Computed values

| Formula | Space group | System | Functional | Remark | Result |
|---|---|---|---|---|---|
| ferroelectric rubidium dihydrogen phosphate | - | neutral H vacancy (V_H), 32-atom supercell | AM05 | - | total spin magnetic moment of the cell 1 Bohr magnetons; max. atomic spin moment ms 0.410 Bohr magnetons |
| Al4Ga4As7Sb | Cm, #8 | substitutional Ge impurity at the Al site (Ge_Al) (site 4 of 4), 1 out of 8 | LDA | doubtful | total spin magnetic moment of the cell 0.000 Bohr magnetons; max. atomic spin moment ms 0.000 Bohr magnetons |
| AlInMgO4 | Cm, #8 | substitutional Si impurity at the Al site (Si_Al) (4-fold site), 1 out of 4 | mBJ | - | total spin magnetic moment of the cell 1 Bohr magnetons; max. atomic spin moment ms 0.197 Bohr magnetons |
| GaSc2Y2N5 | R3m, #160 | neutral Y vacancy (V_Y) (site 2 of 2), 30-atom supercell | r²SCAN+D3(BJ) | doubtful: the moment doesn't fit the electron count, so bands are partly filled on this k-mesh | total spin magnetic moment of the cell 2.32 Bohr magnetons; max. atomic spin moment ms 0.344 Bohr magnetons |
| AlCa3Na3Sb4 | P63mc, #186 | neutral Na vacancy (V_Na), 44-atom supercell | LDA | doubtful | total spin magnetic moment of the cell 0.000 Bohr magnetons; max. atomic spin moment ms 0.000 Bohr magnetons |
| CaNi4O8 | R-3m | Co substituting for Ni (site 1 of 2), 1 in 8 | HSE06 | - | total spin magnetic moment of the cell 3 Bohr magnetons; max. atomic spin moment ms 1.727 Bohr magnetons |
| Mn3Nb6O11 | P-3m1, #164 | neutral Mn vacancy (V_Mn) (6-fold site), 40-atom supercell | PBEsol | not the ground state | total spin magnetic moment of the cell 23 Bohr magnetons; max. atomic spin moment ms 4.167 Bohr magnetons |
| InGaAlN3 | P3m1 | neutral Al vacancy, 24-atom cell | LDA | doubtful: the moment doesn't fit the electron count, so bands are partly filled on this k-mesh | total spin magnetic moment of the cell 2.756 Bohr magnetons; max. atomic spin moment ms 0.260 Bohr magnetons |
| 2H-tungsten ditelluride | - | substitutional As impurity at the W site (As_W), 1 out of 8 | r2SCAN | doubtful | total spin magnetic moment of the cell 0.330 Bohr magnetons; max. atomic spin moment ms 0.109 Bohr magnetons |
| RhCo2Ni3Al6 | P4mm | Ga substituting for Al (site 4 of 6), 1 in 24 | r2SCAN | doubtful | total spin magnetic moment of the cell 4.699 Bohr magnetons |
| γ-calcium sulfate | P6422, #181 | substitutional Ta impurity at the S site (Ta_S), 1 out of 6 | r2SCAN | - | total spin magnetic moment of the cell 1 Bohr magnetons; max. atomic spin moment ms 0.167 Bohr magnetons |
| calcium nitride | R-3c, #167 | substitutional Bi impurity at the Ca site (Bi_Ca), 1 out of 18 | PBEsol | - | total spin magnetic moment of the cell 1 Bohr magnetons; max. atomic spin moment ms 0.107 Bohr magnetons |
| Sr2ScTaO6 | C2/m | Mo substituting for Ta, 1 in 4 | r²SCAN+rVV10 | - | total spin magnetic moment of the cell 1 Bohr magnetons; max. atomic spin moment ms 0.566 Bohr magnetons |
| Zn4CdSe2Te3 | Cm, #8 | substitutional P impurity at the Te site (P_Te) (next to 3 Cd and 1 Zn), 1 out of 9 | PBEsol | doubtful: the moment doesn't fit the electron count, so bands are partly filled on this k-mesh | total spin magnetic moment of the cell 0.505 Bohr magnetons; max. atomic spin moment ms 0.085 Bohr magnetons |
| ZrSe2Br2 | P-1 | neutral Br interstitial, 30-atom cell | rVV10 | - | total spin magnetic moment of the cell 0.998 Bohr magnetons; max. atomic spin moment ms 0.232 Bohr magnetons |
| silver chromium thiophosphate | P2/c, #13 | substitutional Cd impurity at the Ag site (Cd_Ag), 1 out of 4 | LDA | not the ground state | total spin magnetic moment of the cell 11 Bohr magnetons; max. atomic spin moment ms 3.000 Bohr magnetons |
| KFeCr2O8 | C2/m | neutral Fe interstitial, 36-atom cell | r²SCAN+rVV10 | not the ground state | total spin magnetic moment of the cell 19 Bohr magnetons; max. atomic spin moment ms 3.844 Bohr magnetons |
| Na3Sr2CaSb2Bi | Amm2, #38 | neutral Na vacancy (V_Na) (site 2 of 2), 36-atom supercell | r²SCAN+rVV10 | doubtful | total spin magnetic moment of the cell 0.222 Bohr magnetons; max. atomic spin moment ms 0.083 Bohr magnetons |
| TlGeSbBr6 | P312, #149 | neutral interstitial Cu atom (Cu_i), 27-atom supercell | LDA | doubtful | total spin magnetic moment of the cell 0.099 Bohr magnetons; max. atomic spin moment ms 0.016 Bohr magnetons |
| HgLi2Br4 | P-42m, #111 | substitutional In impurity at the Hg site (In_Hg), 1 out of 4 | mBEEF | - | total spin magnetic moment of the cell 1.002 Bohr magnetons; max. atomic spin moment ms 0.371 Bohr magnetons |
| La3MnGaSe7 | P63 | neutral He interstitial, 24-atom cell | r2SCAN | not the ground state | total spin magnetic moment of the cell 10 Bohr magnetons; max. atomic spin moment ms 4.343 Bohr magnetons |
| beta-indium monoselenide | - | substitutional Zr impurity at the In site (Zr_In), 1 out of 16 | r²SCAN+D3(BJ) | doubtful: the moment doesn't fit the electron count, so bands are partly filled on this k-mesh | total spin magnetic moment of the cell 0.778 Bohr magnetons; max. atomic spin moment ms 0.341 Bohr magnetons |
| CuMnTe2 | P-4m2 | neutral Mn-on-Te antisite, 32-atom cell | HSE06 | - | total spin magnetic moment of the cell 39 Bohr magnetons; max. atomic spin moment ms 4.607 Bohr magnetons |
| LiBC2O4F2 | Cmcm, #63 | substitutional Cl impurity at the O site (Cl_O) (site 1 of 2), 1 out of 16 | WC | - | total spin magnetic moment of the cell 1 Bohr magnetons; max. atomic spin moment ms 0.405 Bohr magnetons |
| RuTiO3 | P21/m, #11 | substitutional Pt impurity at the Ti site (Pt_Ti), 1 out of 8 | AM05+U | - | total spin magnetic moment of the cell 0.007 Bohr magnetons; max. atomic spin moment ms 0.031 Bohr magnetons |
| Pd6TaTe | P4/mmm, #123 | substitutional Fe impurity at the Pd site (Fe_Pd) (next to 8 Pd and 4 Ta), 1 out of 24 | HSE06 | - | total spin magnetic moment of the cell 3.67 Bohr magnetons; max. atomic spin moment ms 3.478 Bohr magnetons |
| W2SSeTe2 | P3m1, #156 | neutral W vacancy (V_W) (next to 3 S and 3 Se), 24-atom supercell | LDA | - | total spin magnetic moment of the cell 0.000 Bohr magnetons; max. atomic spin moment ms 0.000 Bohr magnetons |
| NiTa2O6 | P42/mnm | Au substituting for Ta, 1 in 8 | r2SCAN | - | total spin magnetic moment of the cell 8 Bohr magnetons; max. atomic spin moment ms 1.686 Bohr magnetons |
| alpha-quartz germanium dioxide | P3121, #152 | substitutional Mn impurity at the Ge site (Mn_Ge), 1 out of 9 | PBEsol | - | total spin magnetic moment of the cell 3 Bohr magnetons; max. atomic spin moment ms 2.293 Bohr magnetons |
| Pu2O2S | P-3m1 | neutral S vacancy, 30-atom cell | TM | doubtful: the moment doesn't fit the electron count, so bands are partly filled on this k-mesh | total spin magnetic moment of the cell 61.88 Bohr magnetons; max. atomic spin moment ms 5.025 Bohr magnetons |
| RbCaH3 | Pm-3m | Y substituting for Ca, 7.14% Y | HSE06 | doubtful | total spin magnetic moment of the cell 1 Bohr magnetons |
| phenacite-type germanium nitride | - | substitutional Ir impurity at the Ge site (Ir_Ge), 1 out of 18 | r2SCAN | - | total spin magnetic moment of the cell 1 Bohr magnetons; max. atomic spin moment ms 0.369 Bohr magnetons |